DFT results

formula; functional; remark; adsorption energy from the free atom (negative if bound) [eV]
single Mo adatom on Cu(100) with 0.25 ML Ru substituted into the top layer; RPBE; "the same calculation in r2SCAN+rVV10 missed its lab check on metal adatoms; the adatom is metastable, as it's lower once it enters or rearranges the surface; the slab's magnetism may be an artefact; the added element's arrangement is assumed"; -3.876
single Mo adatom on Ta(110) with 0.25 ML Mg substituted into the top layer; RPBE; "the same calculation in r2SCAN+rVV10 missed its lab check on metal adatoms; the adatom is metastable, as it's lower once it enters or rearranges the surface; the added element's arrangement is assumed"; -4.543
a single W adatom on Ru(0001) with Mn in a quarter of its top layer; RPBE; "the same calculation in r2SCAN+rVV10 missed its lab check on metal adatoms; the added element's arrangement is assumed"; -6.498
a single Cu adatom on one layer of pseudomorphic Au on W(110); GGA-PBEsol; "the same calculation in r2SCAN+rVV10 missed its lab check on metal adatoms; the added element's arrangement is assumed"; -3.226